{"compound": "GaSb", "system": "Sn replacing Sb (Sn_Sb), 1 in 16", "method": "DFT-PBEsol", "cell length a [angstrom]": 6.107, "average distance from the dopant site to its 4 nearest neighbors [angstrom]": 2.604, "ΔV/V (per-atom volumes) [%]": -0.234}
{"compound": "Na4AgCl5", "space_group": "C2/m", "system": "S replacing Cl (S_Cl) (site 3 of 3), 1 in 15", "method": "DFT-r2SCAN", "cell length a [angstrom]": 6.785, "unit-cell edge length b [angstrom]": 19.71, "unit-cell edge length c [angstrom]": 3.962, "average distance from the dopant site to its 6 nearest neighbors [angstrom]": 2.684, "ΔV/V (per-atom volumes) [%]": -0.693}